DD-RSH-CAM with spin-orbit coupling gives MgZn₃O₄ (Cm, No. 8) a calculated smallest vertical gap relative to the band gap E_g, both from DD-RSH-CAM of 0.00 eV. r²SCAN predicts that LiNO3 (R-3c) has a net magnetic moment μ of 0.00 μB/atom. r²SCAN gives LaPd2Si2 (I4/mmm) a modulus of rigidity of 59 GPa and a Young's modulus of elasticity of 153 GPa. r²SCAN gives fcc Fe₂₃B₆ a modulus of rigidity of 90 GPa and a Young's modulus of elasticity of 234 GPa. the RPA on parting layers (on PBEsol's orbitals, with r²SCAN+rVV10's spacing and relaxation) predicts that hafnium trisulphide (HfS₃) (P2₁/m, No. 11) has a RPA interlayer binding energy of 18.0 meV Å⁻². r²SCAN predicts that Mn₃Co₂ (P4₁32, No. 213) has a modulus of rigidity of 56 GPa and a Young's modulus of elasticity of 146 GPa. r²SCAN predicts that LiFeP (P4/nmm) has a calculated band gap of 0.00 eV. RPBE gives the (011) surface of NiAuIn (Imma) a DFT (RPBE) adsorption energy for H* of -0.28 eV, a RPBE E_ad(OH) of 0.22 eV and a ΔE(*H) − ΔE(*OH) (GGA-RPBE) of -0.50 eV. r²SCAN predicts that MnNi₆Al (P4/mmm, No. 123) has a K_0 of 193 GPa. r²SCAN gives a (001)-oriented HoAgBi₂ surface (P4/nmm, No. 129) a r²SCAN ΔE_ads(O) of -1.157 eV, an adsorption energy of OOH calculated with the r²SCAN functional of 1.66 eV and a difference in adsorption energy (O minus OOH) at the r2SCAN level of -2.81 eV. r²SCAN gives Bᵢ in Zr₈CO₃ (C2/m, No. 12) a B–host binding energy for a single guest atom of 0.95 eV, a change in cell volume induced by one extra boron atom of 4.9 Å³ and a ΔM_tot of the cell on adding one B atom of 0.00 Bohr magnetons. band alignment in G0W0 (on r²SCAN's bands) predicts that a (001)-oriented natisite-type lithium titanosilicate surface has an ionization energy (G0W0) of 7.09 eV and a one-shot GW electron affinity at the most stable facet of 0.64 eV.